Simulation summary

compound; symmetry; system; functional; remark; defect formation energy [eV]
Sr6IrRh; Amm2; neutral Sr vacancy (site 2 of 4), 24-atom cell, from the pure elements; HSE06; doubtful: it includes the strain energy of another functional's geometry; 1.96
ScCu4Ga3O8; No. 10; neutral Cu self-interstitial (Cu_{i}), relative to the pure elements, supercell of 32 atoms; SevenNet-0 (machine-learned potential); -; 2.14